Simulation summary

Calculations on the surface step CH2C(C)CH* → CH2CC* + CH* on aluminum/copper-terminated θ-CuAl2(101) with harmonic transition-state theory on r2SCAN+rVV10//rev-vdW-DF2 (remark: the same calculation in rev-vdW-DF2 missed its lab check on barriers) yield a lg(k_fwd/s⁻¹) at 200 °C of -1.3, a lg(k_fwd/s⁻¹) at 300 °C of 1.3, a lg(k_fwd/s⁻¹) at 400 °C of 3.1 and a log10 of the reverse rate constant in s⁻¹ at 300 °C, per site at unit coverages of 6.6.
Calculations on the reaction Ni(tmeda)Cl2* → Ni(tmeda)Cl* + Cl* on Al-terminated NiAl(100) (tmeda: tetramethylethylenediamine) with harmonic transition-state theory on rev-vdW-DF2 (remark: this method missed its lab check on barriers; it probably has a faster way to split) yield a lg(k_fwd/s⁻¹) at 200 °C of 11.6, a lg(k_fwd/s⁻¹) at 300 °C of 11.7, a lg(k_fwd/s⁻¹) at 400 °C of 11.9, a log10 of the reverse rate constant in s⁻¹ at 300 °C, per site at unit coverages of 9.0 and a log10 of the reaction probability per incident gas molecule at 300 °C of 0.0.
Calculations on the elementary step WO2Cl2* → WOCl2* + O* on tetragonal WSi2(112) (Si termination) with N(CH3)2 pre-adsorbed at 4.0 per nm² (supercell area of 1.24 nm²) with harmonic transition-state theory on optB88-vdW//rev-vdW-DF2 (remark: the same calculation in rev-vdW-DF2 missed its lab check on clean surfaces' barriers; the surface itself rearranges; the layer rearranges into a higher form than its reference, and a lower one may exist; may be too fast, as any rise to the separated fragments isn't counted) yield a lg(k_fwd/s⁻¹) at 200 °C of 3.8, a lg(k_fwd/s⁻¹) at 300 °C of 5.4 and a lg(k_fwd/s⁻¹) at 400 °C of 6.5.
Calculations on the dissociation of adsorbed CHCCHC into adsorbed CCHCC and H on Ir(100) with harmonic transition-state theory on optB88-vdW//rev-vdW-DF2 (remark: the same calculation in rev-vdW-DF2 missed its lab check on barriers) yield a lg(k_fwd/s⁻¹) at 200 °C of 2.9, a lg(k_fwd/s⁻¹) at 300 °C of 4.7, a lg(k_fwd/s⁻¹) at 400 °C of 6.0 and a log10 of the reverse rate constant in s⁻¹ at 300 °C, per site at unit coverages of 6.9.
Calculations on SiClCH3* → SiCH3* + Cl* on the Mo/Si-terminated (110) surface of tetragonal MoSi2 with harmonic transition-state theory on rev-vdW-DF2 (remark: this method missed its lab check on barriers) yield a lg(k_fwd/s⁻¹) at 200 °C of 12.5, a lg(k_fwd/s⁻¹) at 300 °C of 12.5, a lg(k_fwd/s⁻¹) at 400 °C of 12.5 and a log10 of the reverse rate constant in s⁻¹ at 300 °C, per site at unit coverages of 9.0.
With harmonic transition-state theory on optB88-vdW//rev-vdW-DF2, we obtain for CH3CH2OH* → CH2CH2OH* + H* on Rh(111) precovered with 3.0 PF3/nm² (supercell area of 1.01 nm²) (remark: the same calculation in rev-vdW-DF2 missed its lab check on clean surfaces' barriers) a lg(k_fwd/s⁻¹) at 200 °C of 5.8, a lg(k_fwd/s⁻¹) at 300 °C of 6.9, a lg(k_fwd/s⁻¹) at 400 °C of 7.7 and a log10 of the reverse rate constant in s⁻¹ at 300 °C, per site at unit coverages of 7.5.
Calculations on the reaction O2* → 2 O* on Ru(0001) precovered with 1.3 hfac per nm² (1.59 nm² cell, hfac: hexafluoroacetylacetonate) with harmonic transition-state theory on r2SCAN+rVV10//rev-vdW-DF2 (remark: the same calculation in rev-vdW-DF2 missed its lab check on clean surfaces' barriers; an adsorbed state may be short-lived; it may split as it lands; no saddle was found on the path) yield a lg(k_fwd/s⁻¹) at 200 °C of 12.9, a lg(k_fwd/s⁻¹) at 300 °C of 13.0 and a lg(k_fwd/s⁻¹) at 400 °C of 13.1.
With harmonic transition-state theory on optB88-vdW//rev-vdW-DF2, we obtain for the CH3N(CH3)CH2C(CH3)O* → CH3N(CH3)CHC(CH3)O* + H* step on a η2-CuAl(001) slab with Al/Cu termination, Miller indices referred to axes b < c < a (remark: the same calculation in rev-vdW-DF2 missed its lab check on barriers; a much lower path may exist) a lg(k_fwd/s⁻¹) at 200 °C of 1.3, a lg(k_fwd/s⁻¹) at 300 °C of 3.6, a lg(k_fwd/s⁻¹) at 400 °C of 5.2, a log10 of the reverse rate constant in s⁻¹ at 300 °C, per site at unit coverages of 3.7 and a log10 of the reaction probability per incident gas molecule at 300 °C of 0.0.
Calculations on SiH3N(CH3)2* → SiH2N(CH3)2* + H* on the Ni-terminated δ-Ni2Si(100) surface (b < a < c setting) with 13.4 Si/nm² preadsorbed (supercell area of 1.05 nm²) with harmonic transition-state theory on RPBE//rev-vdW-DF2 (remark: the surface itself rearranges; may be too fast, as any rise to the separated fragments isn't counted; the reactant is unbound in this method, so this means little) yield a lg(k_fwd/s⁻¹) at 200 °C of 7.7, a lg(k_fwd/s⁻¹) at 300 °C of 8.5 and a lg(k_fwd/s⁻¹) at 400 °C of 9.1.
Calculations on the reaction Si2Cl6* → 2 SiCl3* on Si-terminated CoSi2(111) precovered with 3.4 (Cp) per nm² (1.49 nm² cell) with harmonic transition-state theory on r2SCAN+rVV10//rev-vdW-DF2 (remark: the same calculation in rev-vdW-DF2 missed its lab check on clean surfaces' barriers; the layer rearranges into a higher form than its reference, and a lower one may exist; the search may have missed a lower arrangement of the layer; the barrier may be too low, as DFT didn't follow the whole path; DFT didn't follow the whole path; may be too fast, as any rise to the separated fragments isn't counted) yield a lg(k_fwd/s⁻¹) at 200 °C of -23.4, a lg(k_fwd/s⁻¹) at 300 °C of -17.2, a lg(k_fwd/s⁻¹) at 400 °C of -12.8 and a log₁₀ of the reaction probability per gas-surface collision at 300 °C, without blocking by the layer of -29.2.
With harmonic transition-state theory on RPBE//rev-vdW-DF2, we obtain for the decomposition of surface-bound Al(CH2CHCH2)I to surface-bound AlI and CH2CHCH2 on aluminum-terminated Ni2Al3(10-11) a lg(k_fwd/s⁻¹) at 200 °C of 5.9, a lg(k_fwd/s⁻¹) at 300 °C of 7.3, a lg(k_fwd/s⁻¹) at 400 °C of 8.2 and a log10 of the reverse rate constant in s⁻¹ at 300 °C, per site at unit coverages of 2.8.
Calculations on the reaction Mo(PhEt)2* → Mo(cyclo[C(CHCH3)CHCHCHCHCH])(PhEt)* + H* on Mo(110) precovered with 0.6 PhEt per nm² (1.75 nm² cell, PhEt: ethylbenzene) with harmonic transition-state theory on RPBE//rev-vdW-DF2 (remark: may be too fast, as any rise to the separated fragments isn't counted; the reactant is unbound in this method, so this means little) yield a lg(k_fwd/s⁻¹) at 200 °C of 9.4, a lg(k_fwd/s⁻¹) at 300 °C of 10.2 and a lg(k_fwd/s⁻¹) at 400 °C of 10.7.
With harmonic transition-state theory on r2SCAN+rVV10//rev-vdW-DF2, we obtain for the transfer of one chlorine atom from SiH2Cl2* to the surface, leaving SiH2Cl*, on Co/Si-terminated CoSi(100) with Si preadsorbed at an areal density of 13.7 nm⁻² (supercell area of 1.17 nm²) (remark: the same calculation in rev-vdW-DF2 missed its lab check on clean surfaces' barriers; the slab's lower magnetic state isn't used) a lg(k_fwd/s⁻¹) at 200 °C of 4.5, a lg(k_fwd/s⁻¹) at 300 °C of 5.8, a lg(k_fwd/s⁻¹) at 400 °C of 6.7, a log10 of the reverse rate constant in s⁻¹ at 300 °C, per site at unit coverages of -3.1 and a log10 of the reaction probability per incident gas molecule at 300 °C of -6.7.
With harmonic transition-state theory on RPBE//rev-vdW-DF2, we obtain for the dissociation of adsorbed Al(CH3CH(CH2)CH3)2I into adsorbed Al(CH3CH(CH2)CH3)2 and I on Al-terminated Al3Ti(110) (remark: no saddle, as the path falls straight to the products; further bonds break past the saddle) a lg(k_fwd/s⁻¹) at 200 °C of 11.7, a lg(k_fwd/s⁻¹) at 300 °C of 11.8, a lg(k_fwd/s⁻¹) at 400 °C of 11.9, a log10 of the reverse rate constant in s⁻¹ at 300 °C, per site at unit coverages of 7.7 and a log10 of the reaction probability per incident gas molecule at 300 °C of -7.3.
With harmonic transition-state theory on RPBE//rev-vdW-DF2, we obtain for CH3C(C)C(CH)CH3(a) → CH3C(C)C(C)CH3(a) + H(a) on RuAl(110)-Al/Ru a lg(k_fwd/s⁻¹) at 200 °C of 12.1, a lg(k_fwd/s⁻¹) at 300 °C of 12.4, a lg(k_fwd/s⁻¹) at 400 °C of 12.5 and a log10 of the reverse rate constant in s⁻¹ at 300 °C, per site at unit coverages of 8.3.
Calculations on Al(CH3)2Cl* dissociation to Al(CH3)Cl* and CH3* on Al-precovered, Al-terminated Al3Ta(110) (17.2 added atoms/nm²) (supercell area of 1.4 nm²) with harmonic transition-state theory on optB88-vdW//rev-vdW-DF2 (remark: the same calculation in rev-vdW-DF2 missed its lab check on clean surfaces' barriers; may be too fast, as any rise to the separated fragments isn't counted) yield a lg(k_fwd/s⁻¹) at 200 °C of 7.1, a lg(k_fwd/s⁻¹) at 300 °C of 7.9, a lg(k_fwd/s⁻¹) at 400 °C of 8.5 and a log10 of the reaction probability per incident gas molecule at 300 °C of -0.6.
With harmonic transition-state theory on RPBE//rev-vdW-DF2, we obtain for the surface step SiH4* + Cl* ⟶ SiH3* + HCl* on Mo5Si3(110) terminated by Si (remark: only an estimate, as no saddle converged) a log10 of the forward rate coefficient in s⁻¹ per surface site at 200 °C, for unit coverages of the reactants of -8.2, a log10 of the forward rate coefficient in s⁻¹ per surface site at 300 °C, for unit coverages of the reactants of -4.5, a log10 of the forward rate coefficient in s⁻¹ per surface site at 400 °C, for unit coverages of the reactants of -1.8 and a log10 of the reverse rate constant in s⁻¹ at 300 °C, per site at unit coverages of 1.4.
With harmonic transition-state theory on RPBE//rev-vdW-DF2, we obtain for the reaction Ni(CH2CHCH2)(Cp)* → Ni(CH2CHCH)(Cp)* + H* on Ni/Si-terminated NiSi(111) precovered with 4.3 I per nm² (supercell area of 1.16 nm²) (remark: the layer rearranges into a higher form than its reference, and a lower one may exist; may be too fast, as any rise to the separated fragments isn't counted; the reactant is unbound in this method, so this means little) a lg(k_fwd/s⁻¹) at 200 °C of 4.2, a lg(k_fwd/s⁻¹) at 300 °C of 5.9 and a lg(k_fwd/s⁻¹) at 400 °C of 7.1.
Calculations on SiBr2CH3* → SiBrCH3* + Br* on the Si/Ti-terminated C54-TiSi2(131) surface (lattice parameters a < b < c) with harmonic transition-state theory on RPBE//rev-vdW-DF2 yield a lg(k_fwd/s⁻¹) at 200 °C of 12.2, a lg(k_fwd/s⁻¹) at 300 °C of 12.3, a lg(k_fwd/s⁻¹) at 400 °C of 12.3 and a log10 of the reverse rate constant in s⁻¹ at 300 °C, per site at unit coverages of 8.1.
With harmonic transition-state theory on r2SCAN+rVV10//rev-vdW-DF2, we obtain for the surface step CHCHCHCHC* + O* → CCHCHCHC* + OH* on the (111) face of platinum (remark: the same calculation in rev-vdW-DF2 missed its lab check on barriers) a log10 of the forward rate coefficient in s⁻¹ per surface site at 200 °C, for unit coverages of the reactants of -0.8, a log10 of the forward rate coefficient in s⁻¹ per surface site at 300 °C, for unit coverages of the reactants of 1.7, a log10 of the forward rate coefficient in s⁻¹ per surface site at 400 °C, for unit coverages of the reactants of 3.4 and a log10 of the reverse rate constant in s⁻¹ at 300 °C, per site at unit coverages of 0.7.
Calculations on the reaction Hf(NH3)I* → HfI* + NH3* on Hf/N-terminated HfN(100) with harmonic transition-state theory on optB88-vdW//rev-vdW-DF2 (remark: the same calculation in rev-vdW-DF2 missed its lab check on barriers; the saddle is mainly another motion than the bond's breaking) yield a lg(k_fwd/s⁻¹) at 200 °C of 4.9, a lg(k_fwd/s⁻¹) at 300 °C of 6.1, a lg(k_fwd/s⁻¹) at 400 °C of 7.0 and a log10 of the reverse rate constant in s⁻¹ at 300 °C, per site at unit coverages of 7.1.
Calculations on the reaction SiHI* → SiH* + I* on Si-terminated HfSi(210) (axes b < c < a) with harmonic transition-state theory on optB88-vdW//rev-vdW-DF2 (remark: the same calculation in rev-vdW-DF2 missed its lab check on barriers) yield a lg(k_fwd/s⁻¹) at 200 °C of 11.9, a lg(k_fwd/s⁻¹) at 300 °C of 12.0, a lg(k_fwd/s⁻¹) at 400 °C of 12.1 and a log10 of the reverse rate constant in s⁻¹ at 300 °C, per site at unit coverages of 11.2.